Computed values

formula, functional, remark, result
Bi(0001) bonded to olivine-type Mg2SiO4(100), r2SCAN+rVV10 with HSE06 band edges, -, n-type SBH 4.11 eV
orthorhombic KCuO2(010) with an orthorhombic CrB(111) overlayer, r2SCAN+rVV10 with HSE06 band edges, this method failed a lab check: a barrier's change between two metals on one substrate, n-type SBH 1.66 eV; p-type SBH 1.28 eV